Simulation summary

r2SCAN run on V6CN [P-1], partner: Cu(111), face: (1 -1 0) finished: r2SCAN work of adhesion to Cu(111) = 3.43 J m⁻², r2SCAN wetting ratio with Cu(111) = 1.09
r2SCAN run on (011)-oriented Cs24Sn7As2Te23 surface [P1] (remark: perhaps lowered by a distortion) finished: γ_surf = 0.2 J m⁻²
PBEsol, quasi-harmonic to first order run on Ba2LaIn4B4N4 [P-6m2] finished: mean linear thermal expansivity at 300 K calculated with the PBEsol functional = 14.2 ×10⁻⁶ K⁻¹, PBEsol Grüneisen parameter γ at 300 K = 1.31, thermal pressure coefficient αK_T at 300 K (PBEsol) = 1.87 MPa/K, axial thermal expansivity α_a at T = 300 K using the PBEsol functional = -0.7 ×10⁻⁶ K⁻¹, PBEsol linear thermal expansion coefficient along the b axis at 300 K = -0.7 ×10⁻⁶ K⁻¹, c-axis coefficient of thermal expansion α_c at 300 K calculated with PBEsol = 43.9 ×10⁻⁶ K⁻¹
r2SCAN+rVV10 run on (010)-oriented BiIn2O3F3 surface [P2/c] finished: γ_surf = 0.4 J m⁻²